Simulation summary

With r²SCAN+rVV10, we obtain for an Au monomer on Au(100) a d(ad–Au), shortest, most stable site of 2.70 Å, a height above the topmost atom of the clean surface at the most stable adsorption site of 1.55 Å, a Bader charge at the most stable site of -0.08 e and a magnitude of the adatom's Hirshfeld magnetic moment (spin only) at the lowest-energy site of 0.00 μB.